First-principles data

Formula	Symmetry	Theory	High-energy cut-off of the phonon spectrum [meV]
ZrTaC2	R-3m, No. 166	r²SCAN	86